ordered Hf0.75Ti0.25Ir in Imm2, no. 44 by r²SCAN => longest distance from Hf to its first shell of neighbours 3.526 Å
HfIrCu in Cmcm, no. 63, -1.5% (010) biaxial strain by r²SCAN => longest distance from Hf to its first shell of neighbours 3.309 Å, strain normal to the (010) plane 1.791 %